First-principles data

C40 TiSi2 (P6_222, No. 180), uniaxially strained by +1% along [1-100] by PBEsol => average DOS within approximately ±0.2 eV of the Fermi level 0.401 states/eV per atom, energy difference ΔE with respect to the unstrained lattice 1.405 meV per atom, uniaxial stress σ (positive in tension) 3.148 GPa
tetragonal Ni7CuN2 (P4/mmm, No. 123) by PBEsol => total magnetic moment per atom 0.20 μB/atom
tetragonal Cr2RhCu (P4/mmm, No. 123) by PBEsol+DMFT => largest long-lived d-shell local moment in the paramagnetic state 1.076 Bohr magnetons, max. d-shell μ_inst 2.361 Bohr magnetons, mass enhancement m*/m 1.911
rhombohedral ZrW2CrC4 (R3m, No. 160) by r2SCAN => D_calc 10.86 g/cm^3, ⟨dNN⟩ 2.173 Å, lattice parameter along the a axis 3.136 Å, lattice constant c 30.12 Å, W-site bond length averaged over the 6 nearest neighbours 2.189 Å